Calculated properties

Formula, Space group, System, Method, Remark, DOS within ~0.4 eV of E_F [states/eV per atom]
Hf2GeSb, #194, "gallium incorporated on the germanium sublattice (Ga(Ge)), 1/8 substitution", HISS, -, 0.364
PdSi2P3, #44, "neutral phosphorus vacancy defect (Vac(P)) (next to 1 Pd and 3 Si), supercell size: 30 atoms", HSE06 hybrid DFT, "doubtful: the average over energy may be far from the value at the Fermi level itself, and can even change the other way", 0.119